DFT results

Within MS1, rhombohedral Rb5AgAs2 (#166) is found to have an electron effective mass of 0.22 m_e.

A neutral Ni vacancy (V_Ni) (next to 5 Fe, 4 Ni and 3 Rh) in triclinic Fe4Rh4Ni5 (#2) (26-atom cell, from the pure elements) was studied in r²SCAN, where its formation energy equals 1.83 eV.

a rhombohedral KLuO2(11-20) slab (#166) (8.4 Å film) was studied in GAM, where its calculated direct band gap equals 1.930 eV.

Within HISS, rhombohedral CaGaBSnO6 (#146) is found to have a compression modulus of 114 GPa.